Calculated properties

r2SCAN gives HfSn₅Se₁₂ (C2) a harmonic average of the effective mass of holes over crystal directions of 1.508 m_0, a G_Hill of 6.34 GPa, an isotropic Young's modulus in the Voigt–Reuss–Hill (VRH) scheme of 15.65 GPa, a Γ-point frequency of the computational cell's topmost phonon branch of 270.5 cm-1, an isotropic Poisson ratio (VRH) of 0.235 and a longitudinal acoustic velocity (polycrystalline average) of 2.021 km s⁻¹.
r2SCAN predicts that MgLi2SiSe4 (I-42m) has a calculated E_gap of 2.85 eV.
r2SCAN gives RuSn₂ (I4/mcm) (+1% (110) biaxial strain) a strain along the (110) plane normal of -0.737 %.
G0W0+BSE predicts that Y₆TeO₁₂ (R3̄) has an exciton binding energy (lowest direct state) of 0.614 eV and a refractive index n at 589 nm with electron-hole interaction of 1.991.